{"compound": "HfSiO4", "space_group": "Cmcm", "method": "DFT-r2SCAN", "net spin moment [μB per atom]": 0.0}
{"compound": "BaPbSe2", "space_group": "Fd-3m", "system": "(2 1 0)-oriented surface", "method": "DFT-r2SCAN", "surface formation energy [J/m²]": 0.4}
{"compound": "YCu3Al4O12", "space_group": "Im-3", "system": "(1 0 0)-oriented surface", "method": "DFT-r2SCAN", "E_vac − E_VBM [eV]": 5.6}
{"compound": "AgAl(CO3)(OH)2", "space_group": "Imma", "method": "r2SCAN+rVV10", "shear modulus of elasticity [GPa]": 22, "Young's modulus (Y) [GPa]": 60}
{"compound": "In8Ga7MoF32", "space_group": "Pm", "method": "DFT-r2SCAN", "remark": "the magnetic order is undecided", "maximum local magnetic moment [μ_B]": 1.65, "magnetic polarization J [T]": 0.05, "min(E_non-FM) − EFM [meV per magnetic atom]": 0.0}
{"compound": "ZnGa5TiN7", "space_group": "P1", "method": "DFT-r2SCAN", "V/N [Å3/atom]": 12}
{"compound": "NiGe(BO3)2", "space_group": "R-3", "method": "r2SCAN+U", "lowest antisite pair formation energy [eV]": 2.43}
{"compound": "ZnAl6As4Se4", "space_group": "I-4m2", "method": "r2SCAN+rVV10", "net spin moment [μB per atom]": 0.0}
{"compound": "SrY2Ga2O5S2", "space_group": "I4/mmm", "system": "(0 0 1)-oriented surface", "method": "r2SCAN+rVV10", "surface formation energy [J/m²]": 0.6}
{"compound": "Pd2TlP2", "space_group": "I4/mmm", "method": "DFT-r2SCAN", "ΔEf [eV/atom]": -0.2}
{"compound": "lithium nickel vanadate", "space_group": "P4_122", "method": "r2SCAN+rVV10", "K0 [GPa]": 142}
{"compound": "Mg4Zn7O11", "space_group": "Cc", "method": "DFT-HSE06", "calculated Eg^dir [eV]": 3.41}